* alpha-Al2O3 in R-3c, F on O's site next to Mg on Al's site, charge +1, spin 1/2, about C1 symmetry, nucleus: F with 2 Al at 1.88 to 2.06 Å and 1 Mg at 1.93 Å, part of the defect, 4.11 Å from the atom with the most spin: HSE06 (remark: HSE06, which gave the structure, may spread the hole too far; in a test radical the isotropic part was over 25% off the all-electron value) isotropic ¹⁹F hyperfine coupling a -0.40 MHz, axial ¹⁹F hyperfine coupling b (A∥ = a + 2b) 0.88 MHz
* β-trisilicon tetranitride in P6_3/m, #176, antisite Si on the N sublattice adjacent to a Hf-on-Si substitution (Si_N–Hf_Si), charge 0, spin 1/2, on the N site with 3 Si at a mean 1.74 Å, about C1 symmetry, nucleus: Si with 3 N at 1.71 to 1.88 Å and 1 Si at 2.34 Å, 2.34 Å from the atom with the most spin: DD-PBE0 on HSE06 geometries net spin on the atom (in its Voronoi cell) 0.086 electrons
* clean copper (100) surface, ordered monolayer of the carboxylic acid C12H22O2 (R-COOH → RCOO* + ½ H2, R = undec-10-enyl), 4.51 × 10¹⁴ molecules/cm², 2 per cell: BEEF-vdW on rev-vdW-DF2 geometries (remark: this kind of calculation missed its lab check; such changes were mostly too negative) change in work function on coating -0.23 eV
* antiparallel bilayer of CdI2-type ZnBr2 on GaSe in AbbA BaC stacking, stacking written from the bottom layer up, anion sites capitalized, lattice mismatch fully accommodated by strain: rev-vdW-DF2 (remark: not checked against measurements) electrostatic potential step (vacuum above minus below) 65.1 mV, interlayer shear mode of rigid layers 12.7 cm-1, interlayer breathing mode of rigid layers 26.8 cm-1
* otherwise H-covered diamond(110), reaction C2H2(g) → C2H2* (addition to dangling bonds; one C atom bonds to each site) at two top atoms that face each other across a trough (bare C and bare C), 1.07 nm² cell: HSE06-D3(BJ)//r2SCAN+rVV10 (remark: r2SCAN+rVV10 missed its lab check on barriers) activation barrier (from the adsorbed state) 0.51 eV, transition-state energy (relative to the separated reactants) 0.24 eV, reverse barrier 5.21 eV, overall barrier (largest rise from any state to a later one) 0.51 eV
* Si2N2O in Cmc21, sinoite structure, axes c < b < a, in tension along [100], other stresses relaxed: r2SCAN (remark: past the first instability in r2SCAN) transverse strain (along [010], at 30% tensile strain) -10.1 %, transverse strain (along [010], at 31.7% tensile strain) -11.1 %, transverse strain (along [010], at 32.5% tensile strain) -12.1 %, transverse strain (along [010], at 33.1% tensile strain) -13.1 %
* tetragonal P42/nmc Hf0.5Zr0.5O2 with Ba substituting 6.25% of the cation sites and charge-compensating vacancies on 3.12% of the O sites, coherent with the (001) plane of the polar phase at 0% biaxial strain, in its own most stable orientation, one SQS supercell (Hf15Zr15Ba2O62): r2SCAN (remark: not checked against measurements; the tetragonal cell is distorted, and is tetragonal only on average) shortest edge of the pseudocubic cell 5.051 Å, middle edge of the pseudocubic cell 5.135 Å, longest edge of the pseudocubic cell 5.313 Å
* a-InZnO (In:Zn = 5:1), O atom (bonded to 3 In at 2.12 to 2.19 Å), melt-quench model no. 3, without defects: LAK on r2SCAN geometries (remark: such values missed their lab check; a learned potential made the glass) quadrupole coupling C_Q of ¹⁷O 4.89 MHz